Simulation summary

Cu₄Mg₄ScCa (P1̄) / HSE (remark: doubtful: the cell and its end members may not have kept one structure) / energy of mixing from CaMg2Cu2 and ScMg2Cu2 in the C2/m structure 37.77 meV/atom